HfZrIr2W2 intermetallic [Imm2] by MS-B86bl (remark: doubtful: the cell and its end members may not have kept one structure) -> energy of mixing from HfZrW4 and HfZrIr4 in the F-43m structure -61.37 meV/atom